Simulation summary

| compound | space group | functional | result |
|---|---|---|---|
| Sr₃AcMn₂O₈ | Amm2, orthorhombic | HSE06 | calculated spin-resolved band gap (one channel) 4.34 eV |
| RbSrInTe3 | Cmcm | r²SCAN+rVV10 | Rb 4p PDOS per atom integrated over occupied states 6.0; normalized first moment of the occupied Rb 4p projected density of states about the VBM -11.01 eV; In 5s PDOS per atom integrated over occupied states 1.1; normalized first moment of the occupied In 5s projected density of states about the VBM -5.78 eV; In 5p PDOS per atom integrated over occupied states 1.9; Te 5s PDOS per atom integrated over occupied states 1.8 |
| YInGa₂ | P4/mmm, tetragonal | r²SCAN | ε″ (interband, 3 eV) 13; ε″ (interband, 5 eV) 6.9 |
| ZnTa₄S₈ | F-43m, cubic | HSE06 | calculated band gap Eg 0.62 eV |
| olivine LiFePO₄ | - | HSE06 | calculated band gap Eg 4.14 eV |
| Tl₄SeS₂ | Cmcm, orthorhombic | r²SCAN+rVV10 | real part of the dielectric function at 633 nm 10; ε2 at 633 nm 8.0 |
| NiZrF₆ | Fm-3m, cubic | r²SCAN+U | effective mass of electrons 45.00 m_0 |
| Tl₂Sr₃Cl₈ | C2/m, monoclinic | r²SCAN+rVV10 | calculated direct band gap 4.94 eV; calculated Eg (with SOC) 4.44 eV |
| Fr3ZnF6 | Fm-3m | HSE06 | calculated band gap Eg 0.23 eV |
| LaRh4As3 | P4/mmm | r²SCAN | reflectivity (450 nm) 49 %; reflectivity (550 nm) 51 %; reflectivity (633 nm) 57 %; reflectivity (650 nm) 59 % |
| Sr(VO)₂(PO₄)₂·4H₂O | Cc, monoclinic | r²SCAN+U | average volume of strontium atoms by Bader partitioning 16.8 Å³; average volume of vanadium atoms by Bader partitioning 7.4 Å³; average volume of hydrogen atoms by Bader partitioning 1.7 Å³; average volume of phosphorus atoms by Bader partitioning 2.7 Å³; average volume of oxygen atoms by Bader partitioning 14.6 Å³ |
| Na3Y3NpTe8 | R-3m | r²SCAN+rVV10 | main component Vzz of the EFG tensor at Na -0.046 ×10²¹ V/m²; asymmetry parameter η of the Na EFG tensor 0.15; Na quadrupolar coupling constant CQ (absolute value) 0.116 MHz; frequency of the uppermost Na NQR line 0.058 MHz; main component Vzz of the EFG tensor at Y 0.33 ×10²¹ V/m²; asymmetry parameter η of the Y EFG tensor 0.15 |